Calculated properties

α-cristobalite SiO₂(101) with a single-silanol density of 4.9 nm⁻², gain peak (mostly the C-H stretch of CH3 bonded to N) in the infrared difference spectrum (after less before, reacting groups only, field normal to the surface, 20 cm-1 line width) of the step O-SiMe3* + Sn(NMe2)4 → O-Sn(NMe2)3* + SiMe3(NMe2) (earlier: SiMe3(NMe2) binds at O-H and loses NMe2 as HNMe2), slab model with a cell area of 1.6 nm² | r²SCAN+rVV10 (remark: such values missed their lab check in r2SCAN+rVV10; the product may have lower forms) | vibrational frequency in the harmonic approximation 2946 cm^-1
bixbyite Sc₂O₃, pair made of a N-on-O substitution and an O-site vacancy, charge +1, C1 symmetry, local vibrational mode: the only one, mainly a stretch of Sc-N | HSE06 at r²SCAN's lattice (remark: its lab check passed, but had no case like this) | vibrational frequency in the harmonic approximation 762 cm^-1
hydroxyl-covered (0001) face of alpha-Al₂O₃ with 15.3 bridged OH groups/nm², band of the bend of OH bonded to two Al (mixed with the antisymmetric Mo-F stretch of F bonded to Mo; the 7th highest in wavenumber of 7 such; one mode per cell) at the reacting site before the step O-H* + (O)2MoF4* → (O)3MoF3* + HF (earlier: MoF6 binds at O-H and loses F as HF, then the grafted group loses F as HF to another O-H), slab model with a cell area of 1.4 nm² | DFT (PBEsol) (remark: such values missed their lab check in r2SCAN+rVV10; less sure, as it couples to atoms that were held) | vibrational frequency in the harmonic approximation 592 cm^-1
(1̄11) facet of monoclinic HfO₂ hydroxylated to 2.3 terminal and 2.3 bridging OH sites per nm², gain peak (mostly the O-H stretch of OH bonded to Al and Hf) in the infrared difference spectrum (after less before, reacting groups only, field normal to the surface, 20 cm-1 line width) of the step O-H* + AlMe3 → O-AlMe2* + CH4, slab model with a cell area of 1.3 nm² | r²SCAN+rVV10 (remark: such values missed their lab check in r2SCAN+rVV10; the product may have lower forms) | vibrational frequency in the harmonic approximation 3749 cm^-1
ordered Hf₀.₅Zr₀.₅O₂ (Pc, monoclinic), pair made of a Si-on-Hf substitution and an O-site vacancy, polar orthorhombic phase, Hf and Zr in alternate (001) planes, charge +2, at a 3-fold site of O, C1 symmetry, local vibrational mode: the highest of 2, mainly a stretch of O-Si | DFT (r2SCAN) (remark: its lab check passed, but had no case like this) | vibrational frequency in the harmonic approximation 837 cm^-1 | harmonic LVM frequency ω with ³⁰Si instead of ²⁸Si as the defect Si atom 829 cm^-1 | harmonic vibrational frequency with ¹⁸O substituted for ¹⁶O at an O site 1.67 Å from the defect Si atom 817 cm^-1
β-Si₃N₄(101̄0) with 4.5 NH₂/nm² and 4.5 NH/nm², band of the rock of NH2 bonded to Si (6 modes per cell) at the reacting site before the step N-H* + HfCl4 → N-HfCl3* + HCl, slab model with a cell area of 1.3 nm² | r²SCAN+rVV10 (remark: such values missed their lab check in r2SCAN+rVV10) | intensity-weighted band centre (harmonic) 943 cm^-1 | harmonic frequency with H replaced by D 730 cm^-1
Ru(0001) + 1/4 ML O (hcp hollows, 2×2), band of the umbrella of CH3 bonded to Ru (one mode per cell) at the reacting site after the step InMe3 → InMe2* + Me*, slab model with a cell area of 1.0 nm² | r²SCAN+rVV10 (remark: such values missed their lab check in r2SCAN+rVV10; the product may have lower forms) | vibrational frequency in the harmonic approximation 1086 cm^-1 | harmonic frequency with H replaced by D 835 cm^-1
wurtzite BeO (P6₃mc, hexagonal), pair made of a B-on-Be substitution and interstitial H, charge -4, C1 symmetry, local vibrational mode: the 2nd highest of 2, a bend or wag of H across its bond to B | DFT (r2SCAN) (remark: the structure may be metastable in r2SCAN) | vibrational frequency in the harmonic approximation 1225 cm^-1 | harmonic wavenumber ν̃ after ¹¹B → ¹⁰B isotope substitution of the defect boron atom 1228 cm^-1 | harmonic vibrational frequency with ¹⁸O substituted for ¹⁶O at an O site 1.52 Å from the defect B atom 1221 cm^-1
wurtzite GaN (P6₃mc, hexagonal), pair made of a Ge-on-Ga substitution and a P-on-N substitution, charge +1, Cs symmetry, local vibrational mode: the 3rd highest of 3, in a phonon gap | PBEsol at r²SCAN's lattice (remark: its lab check passed, but had no case like this) | vibrational frequency in the harmonic approximation 453 cm^-1
monoclinic Ga₂O₃, pair made of a S-on-O substitution and a Zn-on-Ga substitution, charge +3, at a 6-fold site of Ga and a 4-fold site of O, C1 but nearly Cs symmetry, local vibrational mode: the highest of 2 | PBEsol at r²SCAN's lattice (remark: its lab check passed, but had no case like this) | vibrational frequency in the harmonic approximation 883 cm^-1
bare Mo(110), band of the umbrella of CH3 bonded to C (mixed with the antisymmetric deformation of CH3 bonded to C; the higher in wavenumber of 2 such; one mode per cell) at the reacting site after the step ZnEt2 → ZnEt* + Et*, 1.1 nm² cell | rev-vdW-DF2 (remark: such values missed their lab check in r2SCAN+rVV10; the product may have lower forms) | vibrational frequency in the harmonic approximation 1528 cm^-1
diamond(111) with one C–H bond at each surface C atom, band of the C-H stretch of CH bonded to three C (the lower in wavenumber of 2 such; one mode per cell) at the reacting site after the step C-H* + Hf(NMe2)4 → C-Hf(NMe2)3* + HNMe2, slab model with a cell area of 0.9 nm² | rev-vdW-DF2 (remark: the product may have lower forms) | vibrational frequency in the harmonic approximation 2771 cm^-1
4H-SiC (P63mc), Si on C's site next to vanadium (V, which isn't a vacancy) on Si's site, 4H polytype, charge +3, Cs symmetry, local vibrational mode: the 3rd highest of 4, mostly of atoms other than the defect's Si, in a phonon gap | DFT (r2SCAN) (remark: its lab check passed, but had no case like this) | vibrational frequency in the harmonic approximation 692 cm^-1 | harmonic LVM frequency ω with ³⁰Si instead of ²⁸Si as the defect Si atom 692 cm^-1 | harmonic vibrational frequency with carbon-13 substituted for carbon-12 at a neighbouring site 1.92 Å from the defect's silicon atom 684 cm^-1
hexagonal La₂O₃, pair made of an Al-on-La substitution and a Zr-on-La substitution, charge +1, C1 but nearly Cs symmetry, local vibrational mode: the highest of 4 found about its light atoms | DFT (r2SCAN) (remark: its lab check passed, but had no case like this) | vibrational frequency in the harmonic approximation 711 cm^-1 | harmonic vibrational frequency with ¹⁸O substituted for ¹⁶O at an O site 1.80 Å from the defect Al atom 706 cm^-1
amorphous InGaZnO4 with 6.9 OH per nm², band of the bend of OH bonded to Ga and In (the lower in wavenumber of 2 such; one mode per cell) at the reacting site after the step O-H* + SiH3(NiPr2) → O-SiH3* + HNiPr2, 1.2 nm² cell | DFT (PBEsol) (remark: such values missed their lab check in r2SCAN+rVV10; one small patch, and a learned potential made the glass; the product may have lower forms; less sure, as it couples to atoms that were held) | vibrational frequency in the harmonic approximation 412 cm^-1
otherwise H-terminated Si(111), gain peak (mostly the scissor of BH2 bonded to Si) in the infrared difference spectrum (after less before, reacting groups only, field normal to the surface, 20 cm-1 line width) of the step BH3(g) → BH2* + H* (at two neighbouring top atoms (bare Si and bare Si)), slab model with a cell area of 1.2 nm² | r²SCAN+rVV10 (remark: the product may have lower forms) | vibrational frequency in the harmonic approximation 1132 cm^-1